Simulation summary

Eu2Mn2RuGe5 [Ibam] by PBE+U => magnetic moment 0.9 μB per atom
hexagonal Ta4GeAlC2 [No. 187] by SevenNet-l3i5 (machine-learned potential) => lowest optical phonon at the zone centre (negative if imaginary) 49.73 cm⁻¹
Hf2Ge3O10 [C2/m] by MACE-MPA-0 (machine-learned potential) (remark: without LO-TO splitting) => highest zone-center phonon 756 cm⁻¹
Ge2SiN4 [P21/m], +1.5% biaxial strain in the (001) plane by DFT-PBEsol => volume 12 Å³ per atom
monoclinic PtNi3Al4 [No. 6] by AM05 => volume 13 Å³ per atom
monoclinic Fe3CoB4 [No. 6] by DFT-PBE (remark: doubtful: it includes the strain energy of another functional's geometry) => formation energy -0.3 eV per atom
hexagonal W3MoS8 [No. 187], (0001) biaxial strain, ε = -4.5% by PBE+D3(BJ) => energy relative to the unstrained cell 73.06 meV/atom, mean in-plane stress, positive in tension -15.97 GPa
cubic Al3GaBi4 [No. 215] by r2SCAN+D3(BJ) => calculated band gap 0.0 eV